Calculated properties

| compound | case | theory | remark | H passivation (binding) energy vs. interstitial H at 4.9 Å depth in GaN, E_F − E_VBM = 0 in GaN, positive if bound [eV] | energy to release H into an interstitial site 4.9 Å into GaN, Fermi level mid-gap in GaN [eV] |
|---|---|---|---|---|---|
| C on Ga's site with added H near the interface of Si3N4 on the polar faces of GaN | 5.7 Å deep in GaN, interface 1, Ga-face (0001) GaN/Si3N4 | r²SCAN | one site in one model; the passivant doesn't stay bonded at the defect; not checked against measurements | 1.13 | 1.13 |